* Au(111) on Nb2O5(100) (B-type pentoxide structure): r2SCAN+rVV10 separation between the metal and substrate slabs 2.50 Å
* H as an interstitial at the interface of Ti5Si3(0001) on Si(111), 1.95×10¹⁴ per cm²: HSE06 (remark: an idealized interface; the same calculation in r2SCAN failed its lab check) Schottky barrier height for electrons, φBn 0.60 eV, barrier height for hole injection from the contact 0.56 eV
* In(101)/scheelite-type PbWO4(101) interface: r2SCAN+rVV10 separation between the metal and substrate slabs 2.72 Å
* Sb_Si at the NiSi2(001)/Si(001) interface, areal density 1.69 × 10¹⁴ cm⁻²: r²SCAN (remark: an idealized interface; this method failed its lab check) site energy when replacing silicon in the interior of NiSi2, with the main interface site taken as zero 1.23 eV
* hexagonal Ti(10-10)/orthorhombic Rb2S5(001): r2SCAN+rVV10 smallest cross-interface atomic separation 2.27 Å, interface dipole barrier 0.38 eV
* tetragonal TiGa3(101)/monoclinic Pt6Si5(001): r2SCAN+rVV10 work of interfacial separation 3.13 J/m^2, smallest cross-interface atomic separation 2.43 Å, work function of TiGa3 minus that of Pt6Si5 -0.65 eV
* trigonal La2O3(0001)/triclinic Bi4O7(010): r2SCAN+rVV10 work of interfacial separation 0.65 J/m^2, smallest cross-interface atomic separation 2.24 Å, interface dipole barrier 1.56 eV
* I-42d SiO2(110) on R-3m Sb2Te3(0001): r2SCAN+rVV10 work of interfacial separation 0.06 J/m^2, smallest cross-interface atomic separation 1.99 Å, interface dipole barrier 0.46 eV
* crystalline Mo3Pt on amorphous ZrO2 with 4.5 O/nm² between them: r2SCAN with HSE06 band edges (remark: a learned potential made the glass; doubtful) barrier height ΦBp 3.328 eV
* hexagonal TaSi2(0001)/hexagonal MoSe2(0001): r2SCAN+rVV10 (remark: this method failed a lab check: work of separation) work of interfacial separation 0.75 J/m^2
* ReB2/6H-SiC(000-1) Schottky contact: r²SCAN interfacial energy 2.14 J/m^2
* P-3m1 Mg3Nb6O11(0001) on Pmc21 AlInN2(100) [wurtzite (11-20)]: r2SCAN+rVV10 with HSE06 band edges ΔEv (Mg3Nb6O11 relative to AlInN2) 1.76 eV, ΔEc (Mg3Nb6O11 relative to AlInN2) 0.43 eV
* PbHfxSn1−xO3 (x = 0.5)/PbHfO3 on La0.5Bi0.5InO3(001): a dielectric-dependent hybrid + SOC (remark: this method failed a lab check: barrier for electrons) ΔEc (PbHfO3 relative to PbHf0.5Sn0.5O3) 0.202 eV
* tetragonal BAsO4(100)/tetragonal NaMgAs(001): r2SCAN+rVV10 work of interfacial separation 0.25 J/m^2, smallest cross-interface atomic separation 2.27 Å, interface dipole barrier 1.59 eV
* amorphous B0.6Ga0.4O1.5/InAs: r²SCAN (remark: a learned potential made the glass; this method failed its lab check) volumetric mass density of the gate dielectric 2.919 g cm⁻³, optical dielectric constant of the insulator 2.429
* Pnma Ni2Ge(001) on P63/mmc VP(10-10): r2SCAN+rVV10 work of interfacial separation 3.54 J/m^2, smallest cross-interface atomic separation 2.10 Å, work function of Ni2Ge minus that of VP -0.16 eV
* tetragonal AlInAs2(001) [zincblende (100)]/tetragonal ZnP2(001): r2SCAN+rVV10 work of interfacial separation 0.55 J/m^2, smallest cross-interface atomic separation 2.56 Å, interface dipole barrier 0.05 eV
* TiSi/AlN(0001) Schottky contact: r²SCAN interfacial energy 2.83 J/m^2
* V(110)/orthorhombic perovskite-type LaScO3(001) interface: r2SCAN+rVV10 with HSE06 band edges barrier height ΦBn 1.13 eV
* cubic LuS(100)/zircon-type TaBO4(110): r2SCAN+rVV10 smallest cross-interface atomic separation 2.09 Å, interface dipole barrier -2.33 eV
* F-43m BAs(110) on P-4m2 AlInAs2(112) [zincblende (110)]: r2SCAN+rVV10 work of interfacial separation 1.39 J/m^2, smallest cross-interface atomic separation 2.06 Å, interface dipole barrier 0.69 eV
* Ti5Si3 on Si(001), with segregated As: r²SCAN interfacial energy 0.74 J/m^2
* Sn impurity on the Ga site at the Pt(110)/β-Ga2O3(100) interface, areal density 1.89 × 10¹⁴ cm⁻²: HSE06 (remark: a lone dopant may differ; an idealized interface; the same calculation in r2SCAN failed its lab check on Si and Ge) Schottky barrier height for electrons, φBn 0.94 eV, barrier height for hole injection from the contact 3.25 eV
* Nb3Sb on SiGe(001): r²SCAN interfacial energy 0.86 J/m^2
* In0.5Al0.25Ga0.25As/InP on InP(001): HSE06 + SOC ΔEc (InP relative to In0.5Al0.25Ga0.25As) 0.062 eV, ΔEv (In0.5Al0.25Ga0.25As relative to InP) 0.309 eV, computed band gap of In0.5Al0.25Ga0.25As 1.013 eV, computed band gap of InP 1.384 eV
* hexagonal WC(10-11)/orthorhombic MgB4(100): r2SCAN+rVV10 (remark: this method failed a lab check: work of separation) work of interfacial separation 3.42 J/m^2
* amorphous Ti0.9P0.1O2.05 on GaN: r2SCAN with hybrid band edges (remark: a learned potential made the glass; this method failed a lab check: barrier for electrons) conduction band offset (Ti0.9P0.1O2.05 relative to GaN) 0.853 eV
* NiSb2 on InAlP2(001): r2SCAN with HSE06 band edges (remark: this method failed its lab check) barrier height ΦBn 1.29 eV, barrier height ΦBp 0.95 eV
* TiSi2(001) [Fddd]/triclinic Fe3Al2Si3(001): r2SCAN+rVV10 (remark: this method failed a lab check: work of separation) work of interfacial separation 3.86 J/m^2
* largely disordered TlW on an amorphous HfSiO4 substrate, interfacial oxygen 2 nm⁻²: r2SCAN with HSE06 band edges (remark: a learned potential made the glass; doubtful) barrier height ΦBp 4.243 eV
* fcc Rh(100)/tetragonal Hg2GeSe4(001): r2SCAN+rVV10 (remark: this method failed a lab check: work of separation) work of interfacial separation 2.39 J/m^2
* cubic SrF2(110)/fcc Pd(110): r2SCAN+rVV10 (remark: an idealized interface; this method failed its lab check) frozen-ion inverse interfacial capacitance 1.2 m²/F, interface contribution to EOT (frozen ions) 0.4 Å